Crystal & Symmetry & Functional & Shear modulus [GPa] & Young's modulus [GPa] & Poisson ratio & Density [g/cm³] & Hydrostatic bulk modulus [GPa] & Universal anisotropy index \\
\hline
V2Ru3Ir3 & Pm & r2SCAN & 175 & 444 & 0.27 & 15 & 321 & 0.07 \\